rev-vdW-DF2 gives adsorbed AlCl₃ on Mo(111) (remark: this method missed its lab check) an adsorption energy (negative if bound) of -3.92 eV and a formation energy (against Al(s), HCl(g) and H2(g)) of -6.93 eV.
r2SCAN+rVV10//rev-vdW-DF2 gives the reaction Ti(N(CH3)2)2Cl* + AlH(CH3)2Cl* → TiH(N(CH3)2)2Cl* + Al(CH3)2Cl* on Al-terminated γ-TiAl(110) (remark: this method puts whole depositions too far uphill; a bond is so stretched that an adsorbate may be little more than its pieces; the slab's lower magnetic state isn't used) a reaction energy (each species adsorbed separately) of -0.33 eV.
r2SCAN + defect scattering theory predicts that a substitutional P dopant (P_Ru) in Ru (No. 194) has a residual resistivity in the dilute limit (averaged over directions) of 8.28 μΩ cm per at.%, a residual resistivity in the dilute limit (along a) of 8.69 μΩ cm per at.% and a residual resistivity in the dilute limit (along c) of 7.48 μΩ cm per at.%.
ωB97M-V//r2SCAN+rVV10 gives the etch step (*O)3SiF + HF(g) → (*O)2SiF2 + *OH (HF breaking the Si-O back bond) on α-cristobalite SiO2(101) with 4.9 single silanols per nm² (1.63 nm² cell) (remark: not checked against measurements) an adsorption energy before reaction (negative if bound) of -0.61 eV, a reaction energy (from the separated reactants to the product) of 0.12 eV and a reaction energy (from the separated reactants to the product, at the best site found) of -0.41 eV.
transition-state theory on r2SCAN-D4//PBE0-D3(BJ) predicts that the gas-phase reaction HfEt4 + H2S → HfEt3(SH) + C2H6 (remark: not checked against measurements; the barrier from the reactants' complex may be much higher) has a log10 of the rate per molecule in s⁻¹ under 100 Pa of the co-reactant (200 °C) of 1.7, a log10 of the rate per molecule in s⁻¹ under 100 Pa of the co-reactant (300 °C) of 1.7 and a log10 of the rate per molecule in s⁻¹ under 100 Pa of the co-reactant (400 °C) of 1.8.
r²SCAN predicts that an Y–C defect pair (Y_Al–C_Al) in α-Al₂O₃ (charge +1, C1 symmetry, local vibrational mode: the 2nd highest of 3) (remark: its lab check passed, but had no case like this) has an isotope shift of the harmonic wavenumber (¹³C in place of ¹²C at the defect's C) of -41.2 cm-1.
r²SCAN predicts that Ni substituting for Sc at the Σ5 (210)[001] symmetric tilt grain boundary in L12 Al3Sc (one solute atom per 1.12 nm²) (remark: not checked against measurements) has a Rice-Wang change in the work of separation per solute atom (negative if embrittling) (solute at its most stable site on either fracture surface) of 0.08 eV, a change in the work of separation per area (solute at its most stable site on either fracture surface) of 0.01 J/m² and a free-surface segregation energy from a substitutional site in bulk Al3Sc (negative if bound) (solute at its most stable site on either fracture surface) of -1.13 eV.
r²SCAN predicts that interstitial oxygen in amorphous indium gallium oxide (In:Ga = 2:1) (at a site where it rests at charge 0 as a peroxide ion, with O bonded to Ga at 1.98 Å, In at 2.30 Å, In at 2.32 Å, and O bonded to Ga at 2.13 Å, In at 2.13 Å) (remark: a learned potential made the glass; not checked against measurements, and a related check on crystals missed; a single hole may be bound too weakly; one site in one model) has a transition level below conduction band (0/-1) of 0.39 eV, a transition level below conduction band (-1/-2) of 0.96 eV, a transition level above valence band (0/-1) of 0.99 eV and a transition level above valence band (-1/-2) of 0.42 eV.
B2GP-PLYP-D3(BJ)//ωB97X-D3(BJ) predicts that the gas-phase dissociative ionization e⁻ + Nb(NMe2)4 → Nb(NMe2)3⁺ + NMe2 + 2 e⁻ (remark: not checked against measurements) has a thermochemical threshold energy at 0 K of 8.58 eV.
r2SCAN+rVV10 gives polar orthorhombic (Pca21) ZrO₂ with Ba on 3.12% of the cation sites and compensating vacancies on 1.56% of the O sites (εxx = εyy = 0% referred to the polar phase's (111) plane, this phase's own lowest-energy orientation, one SQS realization, Zr₃₁BaO₆₃) (remark: not checked against measurements) an energy relative to the polar Pca21 film of 0.0 meV per formula unit.
PBEsol (partly with r2SCAN force constants) + T-matrix and Boltzmann transport predicts that interstitial N in zinc-blende GaAs (F-43m) (charge -1, no free-carrier scattering) (remark: the same calculation in r2SCAN missed its lab check on dopants that give free carriers; the defect's scattering is probably a little low; from a small supercell, whose images affect the defect strongly; rough, as it relaxed to another structure than r2SCAN's; that move may be an artifact of one k-point; rough, as its distortion may be an artifact of one k-point) has a threshold defect concentration (lowering the lattice thermal conductivity at 300 K by 10%) of 4.5e+18 cm⁻³ and a threshold defect concentration (lowering the lattice thermal conductivity at 300 K by 50%) of 9e+19 cm⁻³.
PBE0-D3(BJ) on r2SCAN+rVV10 geometries gives one CO2 molecule in porous OSG (SiCOH) with CH3/Si = 2/3 (Si₂₇C₁₈O₄₅H₅₄ cell) (remark: not checked against measurements; the glass is a bond-switching model; in some cells the gas only turns or shifts at the saddle, or the top is approximate, as no saddle converged, or a lower path may be missing, or one of the path's saddles is unconfirmed, so the barrier may be too low) a barrier to permeation (highest point of the easiest path through the glass, relative to the free gas, median over 5 cells) of -0.19 eV and a barrier to diffusion (highest point of the easiest path through the glass, relative to the lowest site, median over 5 cells) of 0.16 eV.